Calculated properties

With PBE+D3(BJ), we obtain for a free-standing 2D crystal of Al2SeS (space group P63mc, No. 186) (3 layers) a mh* (harmonic average over directions) of 5.411 mₑ.
Calculations on a free-standing 2D crystal of ScBiSb2Te6 (space group Cm, No. 8) (1 layer) with rVV10 yield an energy of cleavage of 0.41 J/m2.
Calculations on a sheet of WSeTe (space group P63mc) (3 layers) with HSE06@PBE (remark: doubtful: the step to a band edge, which was taken from another method's bands, may not hold here) yield an electron affinity of 2.92 eV.
Calculations on InGaAl2Sb4 (space group Cm, No. 8) with DFT-r2SCAN yield an a-axis lattice constant of 14.66 Å, a cell parameter along the b axis of 4.427 Å, a length of lattice vector c of 7.676 Å, a crystal density of 4.909 g cm⁻³, a ⟨dNN⟩ of 2.682 Å and a lattice parameter β (conventional cell) of 99.98 deg.
With MACE-MPA-0 (machine-learned potential), we obtain for Zn4Si3GeN8 (space group P1, No. 1) an incompressibility of 185 GPa.
With DFT-HSE06, we obtain for the (11-20) surface of HgZnSSe (space group R3m) (8.3 Å film) an ionization potential of 6.35 eV.
Calculations on a TlIn(11-20) slab (space group R-3m, No. 166) (7.0 Å film) with DFT-PBE yield a calculated E_gap of 0.00 eV. When bulk TlIn (phase not stated) is measured, the band gap is 0 eV (a metal, no gap).
With MACE-MPA-0 (machine-learned potential), we obtain for a CoNiSi4(100) slab (space group P4/nmm, No. 129) (3.8 Å film) a surface energy σ of 1.45 J/m2.